First-principles data

| Formula | Space group | Case | Theory | Remark | Result | measured |
|---|---|---|---|---|---|---|
| C | Fd-3m | +4.5% shear strain between [110] and [001] | HSE06 | - | computed VBM–CBM gap 5.2 eV | unstrained C (diamond, Fd-3m): band gap = 5.45 eV (298 K) |
| LaScIn2O6 | R-3 | -1.6% uniaxial strain along [11-20] | PBEsol0 | - | computed VBM–CBM gap 5.0 eV | - |
| C49 HfSi2 | Cmcm | - | HSE12 | - | computed VBM–CBM gap 0.0 eV | band gap = 0 eV (metallic, no gap) |
| ZnO | F-43m | - | LDA | - | computed VBM–CBM gap 0.7 eV | band gap = 3.27 eV (zinc blende) |
| SiSTe | R-3m | - | rVV10 | - | E_f -0.1 eV per atom | - |
| BaAsF | Cmcm | +2% biaxial strain in the (001) plane | r²SCAN | - | lattice parameter a 4.602 Å; lattice parameter b 15.04 Å; unit-cell edge length c 4.301 Å; density 5.158 g cm⁻³; mean nearest-neighbour (NN) spacing 2.600 Å; shortest bond length from F to its first coordination sphere 2.659 Å | - |
| HfTiSi2S8 | I-4m2 | - | PBEsol | - | computed VBM–CBM gap 0.9 eV | - |
| Cs3RbAuBr3 | Amm2 | - | r²SCAN | - | frequency of the highest optical mode at Γ in the computed cell 85.60 cm-1; Cs4AuBr3–Rb4AuBr3 mixing energy (Cmmm endmembers as reference) 4.252 meV/atom | - |
| Ta3Mo4 | R-3m | - | PET-OMAD-S (machine-learned potential) | - | E_f -0.2 eV per atom | - |
| Mg2SiGeSb4 | I-4 | - | PET-OMat-S (machine-learned potential) | without LO-TO splitting | ω_max(Γ) 318 cm-1 | - |
| FeB-type HfSi | Pnma | at 7.5 GPa | PBEsol | - | density of states within about 0.2 eV of the Fermi energy 0.215 states/eV per atom | - |
| rhombohedral BaTiO3 | - | -2.4% uniaxial strain along [1-100], other dimensions held | HSE06 | - | computed Eg^dir 3.828 eV | unstrained BaTiO3 (P4mm): smallest direct gap = 3.05 eV (298 K, optical absorption) |